DFT results

crystal	space group	functional	volume [A^3/atom]
KPb₃	No. 166	PET-OMAD-S (machine-learned potential)	32.1
Hf₃VS₈	No. 166	rev-vdW-DF2	21.4
Y₂ReRu₂	No. 71	DFT-LDA	19.2
Al₄Se₄TeS	No. 25	r2SCAN meta-GGA	28.0